Simulation summary

Compound  Case  Functional  Remark  O 1s binding energy shift without final-state effects, relative to the O average in the defect-free film [eV]  O 1s binding energy shift in the initial-state approximation, relative to the same atom without the defect [eV]
In-Ga-Zn oxide (amorphous, 1:1:2 metal atomic ratio)  O atom (bonded to 1 Ga and 2 Zn; 3.68 Å from the defect) at an O vacancy holding one H (charge -1; as H on metal; the missing O was bonded to 2 Ga and 1 Zn; nearest metals In at 1.8 Å, Zn at 2.1 Å, Ga at 2.7 Å, In at 3.0 Å and Ga at 3.1 Å)  r²SCAN  not checked against measurements; a learned potential made the glass; it may ionize in a larger cell; metals trap two of the electrons, and in HSE06 such forms are almost never as stable as charge +1; without the cell's charged background, about 0.2 eV higher per unit of positive charge; with the core hole its sign may differ  -0.16  0.42
amorphous indium zinc oxide with an atomic In:Zn ratio of 2:1  O atom (bonded to 2 In and 1 Zn; 3.58 Å from the defect) at interstitial H (charge -1; as H on metal; nearest metals In at 1.8 Å, In at 1.9 Å, Zn at 2.9 Å, In at 3.0 Å and Zn at 3.4 Å)  r²SCAN  not checked against measurements; a learned potential made the glass; usually not the lowest form at this charge; without the cell's charged background, about 0.2 eV higher per unit of positive charge; with the core hole its sign may differ  0.09  0.01